At the DFT-PBE level, Cd incorporated on the Li sublattice (Cd$_{\mathrm{Li}}$) in AgLiCl$_{2}$ [C2/m] (sublattice concentration 1/8) shows a substitution energy of 3.09 eV.